Ni2CuSn [P4/mmm] (ordering with P4/mmm symmetry, 67% of pairs unlike) was studied in PET-OMat-S (machine-learned potential), where its formation energy equals -0.1 eV/atom.